intermetallic ZnIn8, (100)-oriented film, approx. thickness: 10 Å, orientation: {110} (parent cubic basis); DFT (PBEsol); density of states within about 0.2 eV of the Fermi level: 0.474 states/eV per atom
intermetallic SrNiCuZn (R3m), cobalt-on-nickel substitution (Co_Ni), substitution level 1/8; DFT (r2SCAN); density of states within about 0.4 eV of the Fermi level: 0.520 states/eV per atom
intermetallic Co5Ag3 (Cmmm); HISS; net moment: 1.22 μB per atom
TiMo2 (I4/mmm), (110) surface, 4.4 Å film; MACE-MPA-0 (machine-learned potential); surface energy: 2.27 J/m²
(001) TlPO3 surface (P21/c), 6.0 Å thick film; r2SCAN+rVV10; ionization potential: 6.96 eV
W3Si5C8 (Pm), nitrogen-on-carbon substitution (N_C) (site 6 of 8), substitution level 1/16; hybrid DFT (HSE06) (remark: doubtful: the cells may differ in a second way, such as a distortion that only some of them made, so their differences needn't come from the stated change); substitution energy: -1.23 eV
Ca2Mg3InZn8 (P-4m2); PET-MAD-S 1.6 (machine-learned potential); shear modulus (Hill average): 24.37 GPa; Young's modulus (Hill average): 63.34 GPa; highest zone-centre vibration of the computed cell: 371.2 cm⁻¹; energy of mixing from CaMg2Zn4 and CaIn2Zn4 in the I4/mmm structure: -29.21 meV/atom; Poisson's ratio (Hill average): 0.300; longitudinal speed of sound in a polycrystal: 4.149 km/s
NaAuSe2 (sodium gold selenide) (P21/c), (100) surface, 13.6 Å thick film; HSE12s+SOC; electron affinity: 4.27 eV
Sc3S2 (scandium sulfide) (R-3c), (0001) surface, 8.8 Å thick film; DFT (PBEsol); density of states within about 0.2 eV of the Fermi level: 1.160 states/eV per atom
intermetallic Ti4AuZn (P4/mmm), tungsten-on-titanium substitution (W_Ti) (next to 8 Ti and 4 Zn), substitution level 1/16; WC (remark: doubtful: it includes the strain energy of another functional's geometry); substitution energy: 0.98 eV
EuMoO4 (europium molybdenum oxide) (I41/a), (001) surface, 8.6 Å thick film; hybrid DFT (HSE06); electron affinity: 3.79 eV
Li7TaO6 (lithium tantalum oxide) (R3), arsenic-on-lithium substitution (As_Li) (site 1 of 3), substitution level 1/14; hybrid DFT (HSE06); theoretical widest gap near the Fermi level: 3.126 eV; theoretical gap between filled and empty levels: 3.126 eV
intermetallic Ca3Mg2Ga4 (C2/m); DFT (r2SCAN); density of states within about 0.2 eV of the Fermi level: 0.418 states/eV per atom; shear modulus (Hill average): 29.04 GPa; Young's modulus (Hill average): 70.87 GPa; Poisson's ratio (Hill average): 0.220; longitudinal speed of sound in a polycrystal: 4.850 km/s; transverse speed of sound in a polycrystal: 2.905 km/s
intermetallic MgZrZn2, (110)-oriented film, thickness ≈ 12 Å, Hf substituted for the outermost Mg; HSE12s; theoretical band gap: 0.00 eV
In4P3As (R3m), (11-20) surface, 6.3 Å film; r2SCAN+D4; ionization potential: 5.35 eV
Ga2PSb (C2/m), (010) surface, 7.3 Å film; hybrid DFT (HSE06); work function: 4.59 eV
La9Al3N2 (lanthanum aluminum nitride) (P-3m1), gallium-on-aluminum substitution (Ga_Al) (site 2 of 2), substitution level 1/6; HSE12s; density of states within about 0.4 eV of the Fermi level: 0.653 states/eV per atom
(11-20) intermetallic Zr2Sn surface (P63/mmc), 10.0 Å thick film; r2SCAN+D3(BJ)-ATM; work function: 4.09 eV
Fe2Pt3Ni (P4/mmm), (110) surface, 5.7 Å film; hybrid DFT (HSE06) (remark: doubtful: the run may have ended in a false, metastable or unconverged electronic or spin state); density of states within about 0.2 eV of the Fermi level: 0.243 states/eV per atom; spin polarisation near the Fermi level: -16.74 %; largest spin moment on one atom: 3.575 μB
Re2VSe5Te (Cm); r2SCAN+D3(BJ); density of states within about 0.4 eV of the Fermi level: 0.373 states/eV per atom
intermetallic NbPd2 (Immm), tungsten-on-niobium substitution (W_Nb), with 11.1% tungsten; DFT (r2SCAN); density of states within about 0.4 eV of the Fermi level: 0.591 states/eV per atom
intermetallic Ru2CoCu2Al5 (P4mm), nickel-on-cobalt substitution (Ni_Co), substitution level 1/4; MS-PBEl; spin polarisation near the Fermi level: 0.64 %; largest spin moment on one atom: 0.812 μB
Sn2PtS4Se2 (Cm); rVV10 (remark: doubtful: it relaxed to a cell whose proportions differ from the given one's by over 8%); bulk modulus: 40 GPa
V4C3 (vanadium carbide) (Cmmm), neutral native carbon interstitial (C_i), supercell of 28 atoms; TM; density of states within about 0.4 eV of the Fermi level: 0.531 states/eV per atom